Simulation summary

theta-aluminium oxide, O vacancy defect adjacent to a substitutional Hf impurity at the Al site, in its lowest form at each charge / DFT-HSE06 (remark: not checked against measurements) / relaxation volume (charge -1, Fermi level at the valence band top) 8.4 Å³ / relaxation volume (charge -1, Fermi level at the conduction band bottom) 1.1 Å³ / slope of the formation energy with tensile biaxial strain in the (001) plane (charge -1, Fermi level at the valence band top) -251 meV/% / slope of the formation energy with tensile strain under uniaxial stress along [100] (charge -1, Fermi level at the valence band top) 0 meV/%
ScPtGa (No. 62) / r2SCAN+SOC (remark: not checked against measurements) / Fermi surface area summed over both spins 20.8 Å⁻² / mean Fermi velocity 5.62 ×10⁵ m/s / density of states at the Fermi level 0.431 states/(eV atom)
single adsorbed aluminum atom on (111)-oriented gold strained 3% in biaxial tension / r2SCAN+rVV10 (remark: this method missed its lab check on metal adatoms; the adatom is metastable, as it's lower once it enters or rearranges the surface) / adsorption energy from the free atom (negative if bound) -3.909 eV
gaseous Y(vinyl)3, name: trivinylyttrium / binary-encounter-Bethe (BEB) theory on G0W0 levels//ωB97X-D3(BJ) (remark: not checked against measurements) / electron-impact ionization rate coefficient (Maxwellian electrons, kT = 2 eV) 9.8e-16 m³/s / electron-impact ionization rate coefficient (Maxwellian electrons, kT = 3 eV) 6.7e-15 m³/s / electron-impact ionization rate coefficient (Maxwellian electrons, kT = 5 eV) 3.7e-14 m³/s / electron-impact ionization rate coefficient (Maxwellian electrons, kT = 10 eV) 1.7e-13 m³/s